At the r2SCAN+rVV10 level, the clean ZrN(100) surface with an adsorbed Mn_6 cluster (lowest in energy among the flat-lying isomers) shows a shortest Mn-Mn distance within the cluster of 2.89 Å, a shortest distance to a surface N atom of 2.08 Å, a net Bader charge on the cluster of 0.13 e, a net Hirshfeld spin moment on the cluster of 27.0 μB and an adhesion energy against the free cluster frozen in this shape (positive if bound) of 11.68 eV.